Computed values

scalar-relativistic ωB97M-V predicts that the Cs + Os system (two neutral atoms in free space) (lowest state found, E(AB) − E(A) − E(B)) (remark: not checked against measurements) has an interaction energy (0.9 Å apart) of 521.8 eV, an interaction energy (1 Å apart) of 331.0 eV and an interaction energy (1.1 Å apart) of 211.5 eV.
scalar-relativistic CCSD(T) gives a homonuclear pair of neutral phosphorus atoms in isolation (lowest state found, E(AB) − E(A) − E(B)) (remark: not checked against measurements) an interaction energy (0.9 Å apart) of 91.89 eV, an interaction energy (1 Å apart) of 61.75 eV, an interaction energy (1.1 Å apart) of 39.94 eV, an interaction energy (1.2 Å apart) of 24.00 eV, an interaction energy (1.3 Å apart) of 12.84 eV and an interaction energy (1.4 Å apart) of 5.399 eV.